Computed values

Co segregated to the coincidence interface between Ru(0001) and O-terminated alpha-quartz SiO2(0001), one impurity atom per 0.82 nm², near-coincidence match of 13:4 surface cells, in-plane rotation 13.9°, misfit accommodated by straining SiO2 -0.9% and -0.9% by GGA-PBEsol (remark: the same calculation in r2SCAN missed its lab check; an idealized interface, with no sites tried inside the SiO2; the fracture surfaces are metastable; the bare oxygen-rich face may have a lower form) -> Rice-Wang change in the work of separation per solute atom (negative if embrittling) (solute on the Ru fracture surface) 0.23 eV
Cl substituting for Al at the coincidence interface of NiAl(110) with bcc Ta(110), one solute atom per 0.70 nm², matched at 2:3 surface cells, rotated by 0°, Ta strained by 0.1% and 0.1% by RPBE (remark: the same calculation in r2SCAN missed its lab check; an idealized interface, with no sites tried inside the Ta; the conductor would break within itself first) -> Rice-Wang change in the work of separation per solute atom (negative if embrittling) (solute on the Ta fracture surface) -3.23 eV
NiAl(110) / TaN(0001) (WC type, Ta-terminated) coincidence interface containing interstitial N, one impurity atom per 1.51 nm², near-coincidence match of 13:20 surface cells, in-plane rotation 16.1°, misfit accommodated by straining TaN 1.5% and -0.6% by GGA-PBEsol (remark: the same calculation in r2SCAN missed its lab check; an idealized interface, with no sites tried inside the TaN; the conductor would break within itself first) -> Rice-Wang change in the work of separation per solute atom (negative if embrittling) (solute on the TaN fracture surface) -1.29 eV
W substituting for Al at the Σ5 (310)[001] symmetric tilt grain boundary in RhAl with the CsCl structure, A = 0.84 nm² per solute by r²SCAN (remark: not checked against measurements) -> Rice-Wang change in the work of separation per solute atom (negative if embrittling) (solute at its most stable site on either fracture surface) 0.04 eV, change in the work of separation per area (solute at its most stable site on either fracture surface) 0.01 J/m², free-surface segregation energy from a substitutional site in bulk RhAl (negative if bound) (solute at its most stable site on either fracture surface) -1.43 eV
Al substitutional for Si at the C11b WSi2 (211) twin boundary, A = 0.85 nm² per solute by RPBE (remark: not checked against measurements) -> Rice-Wang change in the work of separation per solute atom (negative if embrittling) (solute left where the cleavage finds it) 0.67 eV
Mg segregant at the N-terminated Cu(111)/WC-type TaN(0001) coincidence interface, one impurity atom per 0.66 nm², near-coincidence match of 4:3 surface cells, in-plane rotation 30°, misfit accommodated by straining TaN -0.6% and -0.6% by RPBE (remark: the same calculation in r2SCAN missed its lab check; an idealized interface, with no sites tried inside the TaN; the fracture surfaces are metastable) -> Rice-Wang change in the work of separation per solute atom (negative if embrittling) (solute on the TaN fracture surface) -0.33 eV
interstitial H at the coincidence interface of B20 CoSi(001) with TiN(001), one impurity atom per 0.77 nm², near-coincidence match of 4:9 surface cells, in-plane rotation 0°, misfit accommodated by straining TiN -2.4% and -2.4% by r²SCAN (remark: this method missed its lab check; an idealized interface, with no sites tried inside the TiN; the host has moments that may be an artifact; the interface was relaxed in a higher electronic state) -> Rice-Wang change in the work of separation per solute atom (negative if embrittling) (solute on the TiN fracture surface) -0.04 eV, change in the work of separation per area (solute on the TiN fracture surface) -0.01 J/m²
ruthenium atom in place of scandium at the Σ5 [001](210) symmetric tilt grain boundary in L12 Al3Sc, A = 1.12 nm² per solute by RPBE (remark: not checked against measurements) -> Rice-Wang change in the work of separation per solute atom (negative if embrittling) (solute at its most stable site on either fracture surface) -0.45 eV
S_Mo substitutional defect at the (112) symmetric [1-10]-tilt grain boundary in C11b MoSi2, A = 0.82 nm² per solute by GGA-PBEsol (remark: not checked against measurements) -> Rice-Wang change in the work of separation per solute atom (negative if embrittling) (solute at its most stable site on either fracture surface) -2.92 eV
N at the Mo/SiO2 coincidence phase boundary, (110) plane of Mo against the O-terminated (0001) plane of α-quartz SiO2, one impurity atom per 1.19 nm², near-coincidence match of 17:6 surface cells, in-plane rotation 4.7°, misfit accommodated by straining SiO2 -0.9% and -4.3% by GGA-PBEsol (remark: the same calculation in r2SCAN missed its lab check; an idealized interface, with no sites tried inside the SiO2; the partner has distorted; the conductor would break within itself first; the fracture surfaces are metastable; the bare oxygen-rich face may have a lower form) -> Rice-Wang change in the work of separation per solute atom (negative if embrittling) (solute on the Mo fracture surface) -1.33 eV
F at the Σ3 (112)[1-10] symmetric tilt grain boundary in bcc Mo, one solute atom per 0.73 nm² by GGA-PBEsol (remark: only its sign in r2SCAN was checked against measurements) -> Rice-Wang change in the work of separation per solute atom (negative if embrittling) (solute at its most stable site on either fracture surface) -5.06 eV
B at the coincidence interface of Ir(111) with Ti-terminated TiN(111), one solute atom per 1.02 nm², matched at 16:13 surface cells, rotated by 13.9°, TiN strained by 0.8% and 0.8% by GGA-PBEsol (remark: the same calculation in r2SCAN missed its lab check; an idealized interface, with no sites tried inside the TiN; the conductor would break within itself first) -> Rice-Wang change in the work of separation per solute atom (negative if embrittling) (solute on the TiN fracture surface) 0.83 eV
H (interstitial) at the Al3Sc/TiN coincidence interface ((111)∥(111), Ti-terminated TiN), one impurity atom per 0.87 nm², near-coincidence match of 1:4 surface cells, in-plane rotation 0°, misfit accommodated by straining TiN -3.4% and -3.4% by r²SCAN (remark: this method missed its lab check; an idealized interface, with no sites tried inside the TiN; the conductor would break within itself first) -> Rice-Wang change in the work of separation per solute atom (negative if embrittling) (solute on the TiN fracture surface) -0.61 eV, change in the work of separation per area (solute on the TiN fracture surface) -0.11 J/m²
H at the coincidence interface between Ru(0001) and bilayer graphene, solute density one per 0.82 nm², 13:16 coincidence cell, 13.9° rotation, graphene strained by -1% and -1% by r2SCAN+rVV10 (remark: the same calculation in r2SCAN missed its lab check; an idealized interface, with no sites tried inside the graphene) -> Rice-Wang change in the work of separation per solute atom (negative if embrittling) (solute on the Ru fracture surface) -0.48 eV, change in the work of separation per area (solute on the Ru fracture surface) -0.09 J/m²
fcc Al Σ3(112)[1-10] symmetrical tilt grain boundary with O solute, A = 0.78 nm² per solute by RPBE (remark: only its sign in r2SCAN was checked against measurements) -> Rice-Wang change in the work of separation per solute atom (negative if embrittling) (solute at its most stable site on either fracture surface) -0.68 eV
S substituting for Al at the metastable form of the coincidence interface of Al-terminated θ-CuAl2(001) with Ta-terminated WC-type TaN(0001), one impurity atom per 1.08 nm², near-coincidence match of 3:15 surface cells, in-plane rotation 15°, misfit accommodated by straining TaN 0.1% and -3.7% by RPBE (remark: the same calculation in r2SCAN missed its lab check; an idealized interface, with no sites tried inside the TaN; the clean interface may be only metastable; the fracture surfaces are metastable; the conductor would break within itself first) -> Rice-Wang change in the work of separation per solute atom (negative if embrittling) (solute on the CuAl2 fracture surface) -2.28 eV